formula & theory & remark & base-10 logarithm of the high-pressure limiting rate constant (in s⁻¹) at 200 °C & base-10 logarithm of the high-pressure limiting rate constant (in s⁻¹) at 300 °C & base-10 logarithm of the high-pressure limiting rate constant (in s⁻¹) at 400 °C \\
\hline
gas-phase reaction Si(vinyl)Cl3 → SiHCl3 + C2H2 & transition-state theory on ωB97M(2)//PBE0-D3(BJ) & not checked against measurements & -29.5 & -22.0 & -16.7 \\
the gas-phase reaction BMe2(NHiPr) → BMe2(NH2) + propene & transition-state theory on PBE0-D3(BJ) & not checked against measurements & -24.0 & -17.3 & -12.6 \\
gas-phase reaction W(OEt)5 → W(OH)(OEt)4 + C2H4 & transition-state theory on PBE0-D3(BJ)//ωB97M-V & not checked against measurements & -13.3 & -8.6 & -5.3 \\
gas-phase reaction Li(NEtMe) → LiH + MeN=CHMe & transition-state theory on PBE0-D3(BJ) & not checked against measurements; the saddle lies below the separated products & 1.5 & 4.3 & 6.2 \\
gas-phase reaction Ge(nPr)Cl3 → GeHCl3 + propene & transition-state theory on CCSD(T)//PBE0-D3(BJ) & not checked against measurements & -24.5 & -17.8 & -13.1 \\
gas-phase reaction In(OEt) → InH + MeCHO & transition-state theory on ωB97M-V & not checked against measurements; the saddle lies below the separated products & -0.9 & 1.7 & 3.5 \\
gas-phase reaction MoHF4 → MoF3 + HF & transition-state theory on CCSD(T)//PBE0-D3(BJ) & not checked against measurements; the products need a change of spin & -2.9 & 0.0 & 2.0 \\
the gas-phase reaction SbH2(NiPr2) → SbH2(NHiPr) + propene & transition-state theory on ωB97M(2)//PBE0-D3(BJ) & not checked against measurements & -16.2 & -11.1 & -7.5 \\
the gas-phase reaction AlMe2(NEt2) → AlMe2(NHEt) + C2H4 & transition-state theory on ωB97M-V//PBE0-D3(BJ) & not checked against measurements & -18.7 & -13.0 & -9.0 \\
the gas-phase reaction SiHMe3 → SiMe2 + CH4 & transition-state theory on PBE0-D3(BJ) & not checked against measurements & -20.0 & -14.1 & -9.9 \\
the gas-phase reaction Bi(NEtMe)3 → Bi(NHMe)(NEtMe)2 + C2H4 & transition-state theory on PBE0-D3(BJ) & not checked against measurements & -14.0 & -9.2 & -5.9 \\
gas-phase reaction SeHEt → SeH2 + C2H4 & transition-state theory on CCSD(T)//PBE0-D3(BJ) & not checked against measurements & -15.0 & -10.1 & -6.6 \\